First-principles data

formula	space group	functional	remark	ΔE_f [eV/atom]
trigonal Ir2NiSi2	P3m1	PBEsol	-	-0.2
monoclinic HfMo2VN4	Cm	HSE06	doubtful: it includes the strain energy of another functional's geometry	-0.8
rhombohedral Zr2IrNi3	R-3m	PET-OMat-S (machine-learned potential)	-	-0.6
hexagonal TaFeAs	P-62m	MS1	doubtful: it relaxed to a cell whose proportions differ from the given one's by over 8%	-0.3
trigonal HfMo3S6Te2	P3m1	HSE06+D3(BJ)	doubtful: it includes the strain energy of another functional's geometry	-0.9
trigonal ZnSnSe	P3m1	PET-MAD-S 1.6 (machine-learned potential)	-	-0.2
orthorhombic Cu2CdSnSe4	Ama2	PBEsol	-	-0.3
TlBiSTe	R3m	r2SCAN	-	-0.4
BaCu2Ga	R-3m	HSE06	doubtful: it includes the strain energy of another functional's geometry	-0.3
orthorhombic Mn4GaSn	Cmmm	SevenNet-l3i5 (machine-learned potential)	doubtful: it relaxed to a cell whose proportions differ from the given one's by over 8%	0.0
tetragonal SrNi2Sb2	I4/mmm	SevenNet-0 (machine-learned potential)	-	-0.5
tetragonal FePt4PdAs	P4/mmm	LDA	doubtful: it includes the strain energy of another functional's geometry	-0.2
LaPtAuCd2	P4/nmm	PET-MAD-S 1.6 (machine-learned potential)	-	-0.6
orthorhombic Cs2Rb2NiPdSe4	Pmm2	PBEsol	-	-0.8
orthorhombic Y4NiGa3	Imm2	r2SCAN	-	-0.6
ZrHfSnTe6	P3m1	r2SCAN	doubtful: it includes the strain energy of another functional's geometry	-0.7
trigonal ordered Zr1.5Ti0.5CSn	P3m1	PET-MAD-S 1.6 (machine-learned potential)	-	-0.9
tetragonal La2Y2In2O	I4/mmm	PBEsol	-	-1.2
monoclinic ZnInGeN3	Cc	PET-OMAD-S (machine-learned potential)	-	-0.2
cubic ReNiSn	F-43m	r2SCAN	-	0.5
tetragonal PdPtAuZn	I4/mmm	HSE06	-	-0.4
monoclinic In4SiO8	C2/m	r2SCAN	-	-1.9
CaSn2Zn3O6	P4mm	r²SCAN+D3(BJ)	-	-1.6
orthorhombic Hf2ZrGeS8	Cmmm	LDA	doubtful: it includes the strain energy of another functional's geometry	-1.2
tetragonal InGa2AuP4	P-42m	PET-OMat-S (machine-learned potential)	-	-0.1
orthorhombic RuCo	Pmma	RPA@PBEsol	doubtful: it includes the strain energy of another functional's geometry	0.1
cubic InNiF3	Pm-3m	HSE06	-	-2.1
trigonal ordered Mg0.5Cd0.25Zn0.25S	P3m1	HSE06	-	-1.2
tetragonal ordered AlZrTe0.5Se0.5	P4mm	r2SCAN	-	-0.3
cubic ordered V6GaSi0.5Ge0.5	Fm-3	vdW-DF2	-	-0.1
Sr6SnSiNF	F-43m	PET-MAD-S 1.6 (machine-learned potential)	-	-1.2
monoclinic SnPt3Te8	C2/m	optB88-vdW	-	-0.3